Computed values

Compound	Symmetry	Method	Result
CaLa2Ag2Al7	R-3m	r²SCAN	La 5d electron count per atom (filled states) 2.4; centre of gravity of the occupied La 5d states with respect to the Fermi energy -1.99 eV; La 4f electron count per atom (filled states) 0.2; centre of gravity of the occupied La 4f states with respect to the Fermi energy -1.31 eV; Ag 4d electron count per atom (filled states) 9.8; centre of gravity of the occupied Ag 4d states with respect to the Fermi energy -5.62 eV
LaPdCuGa2	P4/nmm	r²SCAN	Cu 3d electron count per atom (filled states) 9.7; centre of gravity of the occupied Cu 3d states with respect to the Fermi energy -3.18 eV; Ga 4s electron count per atom (filled states) 1.2; centre of gravity of the occupied Ga 4s states with respect to the Fermi energy -6.41 eV; Ga 4p electron count per atom (filled states) 2.2; centre of gravity of the occupied Ga 4p states with respect to the Fermi energy -2.48 eV
BaPbCr2O8	C2/m	r²SCAN	Cr 3d electron count per atom (filled states) 3.9; occupied Cr 3d band centre relative to the VBM -3.84 eV; O 2p electron count per atom (filled states) 4.7; occupied O 2p band centre relative to the VBM -2.32 eV
Nb3CoAl3Si2	P-62m	r²SCAN	Si 3p electron count per atom (filled states) 2.8; centre of gravity of the occupied Si 3p states with respect to the Fermi energy -4.02 eV
CuZnSnO4	Imma	r²SCAN+U	Sn 5p electron count per atom (filled states) 0.9; occupied Sn 5p band centre relative to the VBM -4.55 eV; O 2p electron count per atom (filled states) 5.2; occupied O 2p band centre relative to the VBM -3.17 eV
BaPuO4(OH)·H2O	P-1	r²SCAN+U	Ba 5p electron count per atom (filled states) 5.9; occupied Ba 5p band centre relative to the VBM -10.21 eV; Pu 6d electron count per atom (filled states) 1.6; occupied Pu 6d band centre relative to the VBM -3.05 eV; Pu 5f electron count per atom (filled states) 4.8; occupied Pu 5f band centre relative to the VBM -1.57 eV
KNOF2	Pnma	r²SCAN	K 3p electron count per atom (filled states) 6.0; occupied K 3p band centre relative to the VBM -9.56 eV; N 2p electron count per atom (filled states) 2.5; occupied N 2p band centre relative to the VBM -6.69 eV; O 2p electron count per atom (filled states) 4.0; occupied O 2p band centre relative to the VBM -6.91 eV
AuInBi	C2/m	r²SCAN+rVV10	Au 5d electron count per atom (filled states) 9.6; centre of gravity of the occupied Au 5d states with respect to the Fermi energy -5.15 eV; In 5s electron count per atom (filled states) 1.3; centre of gravity of the occupied In 5s states with respect to the Fermi energy -5.73 eV; In 5p electron count per atom (filled states) 2.0; centre of gravity of the occupied In 5p states with respect to the Fermi energy -3.79 eV
Mg8In3Ga2	Cmmm	r²SCAN	In 5s electron count per atom (filled states) 1.5; centre of gravity of the occupied In 5s states with respect to the Fermi energy -5.58 eV; In 5p electron count per atom (filled states) 3.1; centre of gravity of the occupied In 5p states with respect to the Fermi energy -2.60 eV; Ga 4s electron count per atom (filled states) 1.6; centre of gravity of the occupied Ga 4s states with respect to the Fermi energy -6.53 eV
ordered Ba0.75Ca0.25Mg	P4/mmm	r²SCAN	Ba 5p electron count per atom (filled states) 6.0; centre of gravity of the occupied Ba 5p states with respect to the Fermi energy -14.24 eV
ScHf2Ni2	P4/mbm	r²SCAN	Sc 3d electron count per atom (filled states) 1.8; centre of gravity of the occupied Sc 3d states with respect to the Fermi energy -1.51 eV; Hf 5d electron count per atom (filled states) 3.2; centre of gravity of the occupied Hf 5d states with respect to the Fermi energy -2.11 eV; Ni 3d electron count per atom (filled states) 8.8; centre of gravity of the occupied Ni 3d states with respect to the Fermi energy -2.32 eV
YNiGaAl3	Cmcm	r²SCAN	Ga 4p electron count per atom (filled states) 2.2; centre of gravity of the occupied Ga 4p states with respect to the Fermi energy -3.57 eV; Al 3p electron count per atom (filled states) 2.1; centre of gravity of the occupied Al 3p states with respect to the Fermi energy -3.51 eV
Cd4PoSe3	Pmm2	r²SCAN+rVV10	Cd 4d electron count per atom (filled states) 10; occupied Cd 4d band centre relative to the VBM -8.50 eV; Po 6p electron count per atom (filled states) 5.0; occupied Po 6p band centre relative to the VBM -1.86 eV; Se 4p electron count per atom (filled states) 5.2; occupied Se 4p band centre relative to the VBM -2.67 eV
Ba2V5O9	P4/mmm	r²SCAN+U	Ba 5p electron count per atom (filled states) 5.9; centre of gravity of the occupied Ba 5p states with respect to the Fermi energy -11.94 eV; V 3d electron count per atom (filled states) 3.2; centre of gravity of the occupied V 3d states with respect to the Fermi energy -3.08 eV; O 2p electron count per atom (filled states) 5.0; centre of gravity of the occupied O 2p states with respect to the Fermi energy -4.43 eV
Pt5ZnAl2	Cmmm	r²SCAN	Pt 5d electron count per atom (filled states) 9.1; centre of gravity of the occupied Pt 5d states with respect to the Fermi energy -3.70 eV; Zn 3d electron count per atom (filled states) 10; centre of gravity of the occupied Zn 3d states with respect to the Fermi energy -7.47 eV; Al 3p electron count per atom (filled states) 2.2; centre of gravity of the occupied Al 3p states with respect to the Fermi energy -5.14 eV
BeS	P42/mnm	r²SCAN	S 3p electron count per atom (filled states) 4.5; occupied S 3p band centre relative to the VBM -2.71 eV
ordered Hf0.5Zr1.5Ge	Fmm2	r²SCAN	Ge 4p electron count per atom (filled states) 3.0; centre of gravity of the occupied Ge 4p states with respect to the Fermi energy -3.00 eV
CsRb2TiF7	P4/mbm	r²SCAN	Cs 5p electron count per atom (filled states) 5.9; occupied Cs 5p band centre relative to the VBM -5.72 eV; Rb 4p electron count per atom (filled states) 6.0; occupied Rb 4p band centre relative to the VBM -8.20 eV; Ti 3d electron count per atom (filled states) 1.8; occupied Ti 3d band centre relative to the VBM -4.42 eV
YAgCr2O8	I-4	r²SCAN	Ag 4d electron count per atom (filled states) 9.8; occupied Ag 4d band centre relative to the VBM -1.00 eV; Y 4d electron count per atom (filled states) 1.0; occupied Y 4d band centre relative to the VBM -3.97 eV; Cr 3d electron count per atom (filled states) 3.9; occupied Cr 3d band centre relative to the VBM -4.54 eV
Ca2AgOsO6	R3	r²SCAN	Ag 4d electron count per atom (filled states) 9.7; centre of gravity of the occupied Ag 4d states with respect to the Fermi energy -2.98 eV; Os 5d electron count per atom (filled states) 4.9; centre of gravity of the occupied Os 5d states with respect to the Fermi energy -6.19 eV; O 2p electron count per atom (filled states) 5.0; centre of gravity of the occupied O 2p states with respect to the Fermi energy -3.78 eV
Ba2MnCrO6	C2/m	r²SCAN+U	Ba 5p electron count per atom (filled states) 5.9; occupied Ba 5p band centre relative to the VBM -11.19 eV; Mn 3d electron count per atom (filled states) 4.8; occupied Mn 3d band centre relative to the VBM -4.09 eV; Cr 3d electron count per atom (filled states) 4.0; occupied Cr 3d band centre relative to the VBM -3.21 eV
ScIr6Ga5	Immm	r²SCAN	Sc 3d electron count per atom (filled states) 1.9; centre of gravity of the occupied Sc 3d states with respect to the Fermi energy -3.90 eV; Ir 5d electron count per atom (filled states) 8.1; centre of gravity of the occupied Ir 5d states with respect to the Fermi energy -3.76 eV; Ga 4s electron count per atom (filled states) 1.0; centre of gravity of the occupied Ga 4s states with respect to the Fermi energy -8.80 eV
Y2Pt4Ga3Sn	P-4m2	r²SCAN	Ga 4p electron count per atom (filled states) 2.3; centre of gravity of the occupied Ga 4p states with respect to the Fermi energy -3.63 eV; Sn 5s electron count per atom (filled states) 1.2; centre of gravity of the occupied Sn 5s states with respect to the Fermi energy -8.25 eV; Sn 5p electron count per atom (filled states) 2.7; centre of gravity of the occupied Sn 5p states with respect to the Fermi energy -3.95 eV
Ho4RhCd	F-43m	r²SCAN	Ho 5d electron count per atom (filled states) 2.1; centre of gravity of the occupied Ho 5d states with respect to the Fermi energy -1.57 eV; Rh 4d electron count per atom (filled states) 8.4; centre of gravity of the occupied Rh 4d states with respect to the Fermi energy -2.82 eV; Cd 4d electron count per atom (filled states) 9.9; centre of gravity of the occupied Cd 4d states with respect to the Fermi energy -8.85 eV